Computed values

* Ti₆Ni₂N [#12]: PET-OMat-S (machine-learned potential) formation energy per atom -0.63 eV per atom
* Ti₃Fe₅RuSi₃ [#44]: DFT-LDA (remark: doubtful: it includes the strain energy of another functional's geometry) formation energy per atom -0.85 eV per atom
* Sc₄GaC₂Sb [#187]: r2SCAN meta-GGA formation energy per atom -0.80 eV per atom
* GdCoC2 [Cc]: r2SCAN meta-GGA formation energy per atom -0.41 eV per atom
* FeCo₈ [#139]: HSE06 hybrid DFT (remark: doubtful: it includes the strain energy of another functional's geometry) formation energy per atom -0.12 eV per atom
* ScZr₂Zn₆ [#191]: DFT (PBEsol) formation energy per atom -0.34 eV per atom
* NiZnGeO₄ [#63]: r2SCAN meta-GGA (remark: not the ground state) formation energy per atom -1.56 eV per atom
* CaZn₃Ga [#107]: WC (remark: doubtful: it includes the strain energy of another functional's geometry) formation energy per atom -0.29 eV per atom
* Li₃ZnSc₈Ni₄ [#139]: PET-OMat-S (machine-learned potential) formation energy per atom -0.26 eV per atom
* Cd₄ZnS₄Te [#160]: HSE06 hybrid DFT formation energy per atom -0.72 eV per atom
* Sc₂RuCo [#123]: r2SCAN-L (remark: doubtful: it includes the strain energy of another functional's geometry) formation energy per atom -0.45 eV per atom
* HfSn₄S₂Se₈ [#156]: PET-OMat-S+D3(BJ) (machine-learned potential) formation energy per atom -0.60 eV per atom